Computed values

r²SCAN run on VRh (P4/mmm), Ru substituting for V, 1 in 16 (remark: doubtful: the cells may be in different spin or electronic states, so their differences needn't come from the stated change) finished: substitution energy E_sub = 0.11 eV
r2SCAN+D3(BJ)-ATM run on HfSn2PtSe8, substitutional antimony impurity at the tin site (Sb_Sn) (site 2 of 2) in a sheet, 1 in 6 finished: substitution energy E_sub = 0.93 eV
r²SCAN run on Ca4AuGa3 (Pmm2), In substituting for Au, 1 in 4 finished: substitution energy E_sub = 0.58 eV
PET-OMAD-S+D3(BJ) (machine-learned potential) run on Ga4As3Bi (C2), substitutional sulfur impurity at the arsenic site (S_As) (site 1 of 2), 1 in 18 finished: substitution energy E_sub = -0.35 eV
SevenNet-l3i5 (machine-learned potential) run on L12 TiCo3 (Pm-3m), Ir substituting for Co, 1 in 24 finished: substitution energy E_sub = -0.31 eV
MACE-MPA-0 (machine-learned potential) run on Hf8Al2C3N3 (P-3m1), substitutional phosphorus impurity at the nitrogen site (P_N) (site 2 of 2), 1 in 9 finished: substitution energy E_sub = 2.18 eV
OFR2 run on CsAuZnTe2 (C2/m), substitutional gallium impurity at the zinc site (Ga_Zn), 1 in 6 (remark: doubtful: it includes the strain energy of another functional's geometry) finished: substitution energy E_sub = 0.88 eV
GGA-PBEsol run on Sc4Pt3Ga (R-3m), Si substituting for Ga, 1 in 4 finished: substitution energy E_sub = 0.05 eV
BLYP run on RuAgO4 (C2/c), substitutional cobalt impurity at the ruthenium site (Co_Ru), 1 in 4 (remark: doubtful: it includes the strain energy of another functional's geometry) finished: substitution energy E_sub = 2.22 eV
GGA-PBEsol run on D024 TiPd3, substitutional strontium impurity at the titanium site (Sr_Ti) (site 2 of 2), 1 in 12 finished: substitution energy E_sub = 1.15 eV
MACE-MPA-0 (machine-learned potential) run on TiNi5Si (P4/mmm), substitutional silver impurity at the nickel site (Ag_Ni) (12-fold site), 1 in 20 finished: substitution energy E_sub = 1.27 eV
HSE run on Cu2HgSiS4 (Pmn21), V substituting for Si, 1 in 4 finished: substitution energy E_sub = -0.38 eV
GGA-PBEsol run on Y3AuAl3Ge2 (P31m), Lu substituting for Y, 1 in 9 finished: substitution energy E_sub = 0.23 eV
GGA-PBEsol run on post-perovskite MgGeO3 (Cmcm), substitutional lead impurity at the germanium site (Pb_Ge), 1 in 6 finished: substitution energy E_sub = 3.58 eV
GGA-PBEsol run on InGa7P8 (R3m), substitutional sulfur impurity at the phosphorus site (S_P) (site 3 of 8), 1 in 24 finished: substitution energy E_sub = 0.53 eV
r²SCAN run on Hf3AlN (Cmcm), B substituting for N, 1 in 6 (remark: doubtful) finished: substitution energy E_sub = 2.77 eV
optPBE-vdW run on MgLa2Pt3Zn4 (C222), Hg substituting for Zn (site 1 of 3), 1 in 12 (remark: doubtful: it includes the strain energy of another functional's geometry) finished: substitution energy E_sub = 0.71 eV
GGA-PBEsol run on Ba2LaNbO6 (C2/m), substitutional sulfur impurity at the oxygen site (S_O) (5-fold site), 1 in 24 finished: substitution energy E_sub = 2.95 eV
GGA-PBEsol run on LaMnIn5 (P4/mmm), substitutional cadmium impurity at the indium site (Cd_In) (12-fold site), 1 in 20 finished: substitution energy E_sub = 0.19 eV
SG4 run on MgPt7Ge2Bi2 (Fmmm), substitutional gallium impurity at the germanium site (Ga_Ge), 1 in 4 (remark: doubtful: it includes the strain energy of another functional's geometry) finished: substitution energy E_sub = 0.38 eV
r2SCAN+rVV10 run on SrNiCuZn (R3m), substitutional platinum impurity at the nickel site (Pt_Ni), 1 in 8 (remark: doubtful: it includes the strain energy of another functional's geometry) finished: substitution energy E_sub = -1.38 eV
r²SCAN run on W3Se2Te4 (P-6m2), substitutional antimony impurity at the selenium site (Sb_Se), 1 in 8 (remark: doubtful: it includes the strain energy of another functional's geometry) finished: substitution energy E_sub = 1.91 eV
rSCAN run on In2AlAs3 (Cm), substitutional germanium impurity at the aluminum site (Ge_Al), 1 in 5 (remark: doubtful: it includes the strain energy of another functional's geometry) finished: substitution energy E_sub = 1.80 eV
GGA-PBEsol run on Pd5Cu5B2 (F-43m), substitutional oxygen impurity at the boron site (O_B), 1 in 4 finished: substitution energy E_sub = 0.59 eV